Calculated properties

## Al2SbAs [P-4m2], Na on Al's site, an ordered alloy
HSE06 results
remark: this charge state isn't settled
nearest-neighbour Na–As distance, charge state +1: 2.65 Å
off-center displacement of Na (charge state +1): 1.04 Å